First-principles data

tetragonal ordered In₁.₅Ga₀.₅NAs [P4̄m2]; DFT (PBEsol); density of states within about 0.4 eV of the Fermi energy: 0.177 states/eV per atom; isotropic shear modulus μ (Hill approximation): 24.81 GPa; E_VRH: 68.00 GPa; elastic tensor component C11: 109.8 GPa; elastic tensor component C12: 80.64 GPa; elastic tensor component C13: 73.03 GPa
trigonal CuAgInGaO₄ [P3m1]; DFT (PBE); calculated density: 6.529 g/cm³; mean distance to the closest neighbouring atom: 2.012 Å; cell parameter a: 3.184 Å; unit-cell parameter c: 12.16 Å; mean Ag-site bond distance (CN = 2): 2.111 Å
monoclinic ordered Ga₀.₂₅Al₀.₇₅N [Cm]; DFT (r2SCAN); directional harmonic mean hole mass ⟨1/m_h*⟩⁻¹: 0.656 mₑ
rhombohedral HfNb₃WC₅ (hafnium niobium tungsten carbide) [R3m]; DFT (PBEsol); density of states within about 0.2 eV of the Fermi energy: 0.306 states/eV per atom
tetragonal lanthanum tantalate [P4̄m2]; HSE06@PBE; computed smallest valence-to-conduction band gap at the same k-point: 4.512 eV
VSi4C5 [Imm2], on the lattice of NbSi4C5; DFT (PBE); computed VBM–CBM gap: 0.0 eV
HfZrNb2Si4 [Pmmm]; DFT (PBE); density of states within about 0.2 eV of the Fermi energy: 0.498 states/eV per atom
cubic Ba₂SnTiO₆ (barium tin titanium oxide) [Fm3̄m]; vdW-DF-C09 (remark: without LO-TO splitting); maximum zone-center phonon frequency (no LO-TO splitting): 759 1/cm
orthorhombic ordered In₀.₅Ga₀.₅P₀.₅Sb₀.₅ [Pmm2], -1% (001) biaxial strain; CHGNet 0.3.0 (machine-learned potential) (remark: doubtful: it relaxed to a cell whose proportions differ from the given one's by over 8%); V/N: 27 Å³ per atom
orthorhombic FePI [Pmn2₁], uniaxial strain ε = -1% along [010]; DFT (r2SCAN); E_strain: 0.531 meV per atom; σ (uniaxial, tension positive): -0.896 GPa
monoclinic ordered In₀.₅Ga₀.₅P₀.₂₅As₀.₇₅ [Pm]; SCAN (remark: doubtful: it includes the strain energy of another functional's geometry); formation energy per atom: -0.3 eV atom⁻¹
LaOBiS2 [P4/nmm], -0.75% uniaxial strain along [110]; PBE+D3(BJ) (remark: without LO-TO splitting); maximum zone-center phonon frequency (no LO-TO splitting): 494 1/cm